According to rev-vdW-DF2, adsorbed HN(CH3)2 on Cu(111) (remark: this method missed its lab check on binding energies) has a free energy of adsorption with harmonic vibrational contributions at 200 °C and 10 Pa of 0.40 eV, a free energy of adsorption with harmonic vibrational contributions at 300 °C and 10 Pa of 0.65 eV and a free energy of adsorption with harmonic vibrational contributions at 400 °C and 10 Pa of 0.89 eV. According to PBEsol ΔSCF on r2SCAN+rVV10 geometries, an N atom (bonded to 2 C) of intact adsorbed 1,2,4-triazole on bare TiN(100) (coverage 0.86 per nm²) (remark: not checked against measurements; a charge-transfer final state, so the main line may lie higher) has a core-level N 1s binding-energy shift (relative to N bonded to 2 C in gaseous triazole, after adding the adsorbate-free surface's work function) of -2.45 eV. At the r2SCAN+rVV10 level, Hf substituting for Zr at the 180° domain wall on (110) in ferroelectric orthorhombic (Pca2_1) Hf0.5Zr0.5O2 (with the tetragonal pattern reversed and the polar layers in register, cations ordered in planes that alternate along c, charge 0, defect at (0, 0.5, 0.5) of the non-polar parent's cell, one defect per 74 Å² of wall, wall moving with oxygen crossing the cation plane) (remark: not checked against measurements; depends on the cell's width) shows a migration barrier for the domain-wall step through the defect, easier direction of 0.269 eV, an E_b (wall step through the defect, harder direction) of 0.269 eV, an overall energy barrier for the domain wall to pass the defect, easier direction of 0.269 eV, a highest overall energy barrier for domain-wall motion past the defect in the harder direction of 0.269 eV and a domain-wall motion barrier without the defect, for the same wall area of 0.245 eV. At the r2SCAN+rVV10 level, the reaction SiH2(g) → SiH2* (addition to dangling bonds; the Si atom bridges the two sites) at two neighbouring top atoms (bare C and bare C) on otherwise hydrogen-covered 4H-SiC(000-1) (surface supercell of 0.98 nm²) shows a final-state Si–C bond length (shorter of the two bonds formed) of 1.94 Å and a product Si–C distance for the longer of the two bonds formed in the reaction of 1.94 Å. According to PBEsol on rescaled r2SCAN geometries, a freestanding 0.45-nm-thick (100)-oriented thin film of AlRh (space group Pm-3m, No. 221) (3-atomic-layer slab with two Al-terminated surfaces) (remark: not checked against measurements; the relaxation wasn't fully converged) has an excess energy with respect to bulk at 0 K with metallic aluminum as the reference for surplus atoms of 0.608 eV/atom and an excess energy normalised by nominal surface area (T = 0 K, extra atoms referred to aluminum metal) of 1.65 J/m2. According to DFT-r2SCAN, O vacancy with added H near the amorphous Al2O3/amorphous In3GaZn2O8 interface (within non-crystalline Al2O3, 0.4 Å from interface no. 1) (remark: one site in one model; shallow levels aren't counted; the passivant doesn't stay bonded at the defect; includes a wider rearrangement of the stack; its depth differs with its charge) has a stable charge state q for any E_F in the a-In3GaZn2O8 gap of 3 e. According to DFT (LDA), an NbOI2-type monolayer of NbOCl2 (relaxed from a polar start) (remark: not checked against measurements) has a lattice constant along the metal-oxygen chain axis of 3.821 Å, a lattice constant along the halogen-bridged axis of 6.590 Å, a vertical centre-to-centre distance between the highest and lowest atoms of 3.85 Å, a metal dimerization (long minus short metal-metal distance across the halogen bridges) of 0.776 Å, a 2D polarisation P_∥ parallel to the layer of 83 pC/m and an effective charge per metal atom averaged over the polar displacement of 10.7 e. At the CCSD(T)//ωB97X-D3(BJ) level, the gas-phase dissociation PbCl4 → PbCl3 + Cl (remark: not checked against measurements) shows a D_0 of 2.58 eV. At the r2SCAN+rVV10 level, bis(cyclopentadienyl)dihydridomolybdenum adsorbed on OH-terminated a-WO3 (4.1 OH/nm²) as a model for tungsten native oxide (supercell area of 1.46 nm²) (remark: one patch of a glass that a learned potential made) shows an adsorption-induced change in cell dipole moment, positive with the positive end outward of 0.86 e Å, a ZPE correction to E_ads of 0.06 eV and an entropy of adsorption in the harmonic approximation at 250 °C and 1 bar of -184 J/(mol K). At the DFT-HSE06 level, O on B's site beside an adatom of H in free-standing monolayer h-BN (remark: the same atoms are lower as another defect; the conduction band edge is a weakly bound state; such values missed their lab check) shows a charge-state transition level (+/0) under the CBM of 5.98 eV and a charge-state transition level (0/−) under the CBM of 1.58 eV. At the DFT-HSE06 level, the N_i–Al_Ga center in wurtzite GaN (charge +1, spin 1, about Cs symmetry, nucleus: Ga with 4 N at 1.90 to 1.96 Å, 1.96 Å from the atom with the most spin, mean of 2 alike) (remark: the isotropic part lacks core polarization) shows a ⁶⁹Ga A-tensor eigenvalue of least magnitude of 29.1 MHz, a ⁶⁹Ga A-tensor eigenvalue of intermediate magnitude of 29.4 MHz and a largest-magnitude principal value of the ⁶⁹Ga hyperfine tensor of 62.0 MHz. According to transition-state theory on rev-vdW-DF2//r2SCAN+rVV10, the reaction [C4H9S]* + Mo(C6H6)2 → [C4H9S]Mo(C6H6)* + C6H6 at a full inhibitor layer of butanethiol (bound by BuSH → C4H9S* + ½ H2; 5.9 per nm²), less one molecule per cell, on clean Mo(110) surface (1.54 nm² slab cell, gas phase at 10 Pa) (remark: not checked against measurements; a structure isn't fully relaxed; from a constrained structure, not a true saddle; its electronic state is in doubt; the final products' energy is unknown; with estimated vibrations) has a log10 of the site-normalized net reaction rate in s⁻¹ at 150 °C, with competing channels neglected of -58.8, a log10 of the site-normalized net reaction rate in s⁻¹ at 250 °C, with competing channels neglected of -47.7 and a log10 of the site-normalized net reaction rate in s⁻¹ at 350 °C, with competing channels neglected of -40.2.